{"compound": "m-zirconia", "system": "Nb substituting for Zr complexed with an O vacancy, charge 0, spin 1/2, on the O site with 4 Zr at a mean 2.21 Å, about C1 symmetry, nucleus: Zr with 6 O at 2.07 to 2.22 Å, 3.39 Å from the atom with the most spin", "method": "PBEsol on HSE06 geometries", "remark": "hardly checked against measurements for such a metal; the isotropic part lacks core polarization", "axial ⁹¹Zr hyperfine coupling b (A∥ = a + 2b) [MHz]": 1.57}